1. O2S3Sb2Sr2 (C2/m): MACE-MPA-0 (machine-learned potential) formation energy -1.60 eV per atom
2. Ge2Ni2Sr (I4/mmm), (101) surface plane, thickness t = 3.8 Å: vdW-DF2 (remark: doubtful) work function 4.60 eV
3. In6Se7S (R-3m), middle pair: HSE06+D3(BJ) density of states within about 0.4 eV of the Fermi level 0.149 states/eV per atom
4. Ga2Hf6Ru (P-62m), Cd_Ga defect, site fraction 1/6: r2SCAN+SOC (remark: doubtful) substitution energy 1.56 eV
5. S6Sn5 (C2/m): HSE formation energy -0.39 eV per atom
6. copper germanate, neutral Vac_O defect (site 2 of 3) in a sheet, simulation box of 30 atoms: HSE12 (remark: not the ground state; doubtful) calculated widest gap near the Fermi level 2.479 eV
7. At2Cl2Cs2Pb (I4/mmm), neutral At_Cl defect, pure-element reservoirs, 35-atom supercell: HSE (remark: doubtful: it includes the strain energy of another functional's geometry) formation energy 0.99 eV
8. BaGaIn2 (Amm2), (010) surface plane, thickness t = 7.6 Å: r2SCAN+SOC work function 3.51 eV